DFT results

According to r2SCAN meta-GGA, a dilute Ag impurity in trigonal Ir3Si2 (iridium silicide) [P-3m1] has a heat of solution of Ag of 1.60 eV, a heat of solution of Ag at saturation of 1.60 eV and a change of volume by one atom of Ag of 4.3 Å³.
According to r2SCAN meta-GGA, a dilute Ag solute in Zr7In3N2 [Cmmm] has a heat of solution of Ag of -0.16 eV, a heat of solution of Ag at saturation of -0.12 eV and a change of volume by one atom of Ag of -2.8 Å³.